Simulation summary

Compound & Functional & Remark & Site-to-site standard deviation of the energy difference between the OH configuration with two adjacent trapped electrons and the hydride configuration (q = -1) [eV] \\
\hline
H at an interstitial site in amorphous In-W oxide (In:W = 14:1 at. ratio) & DD-PBE0 & a learned potential made the glass; not checked against measurements; some of its traps are shallow in r2SCAN, and may ionise in a larger cell & 0.36 \\
H at an interstitial site in amorphous In-Si oxide (In:Si = 14:1 at. ratio) & DD-PBE0 & a learned potential made the glass; not checked against measurements; some of its traps are shallow in r2SCAN, and may ionise in a larger cell & 0.34 \\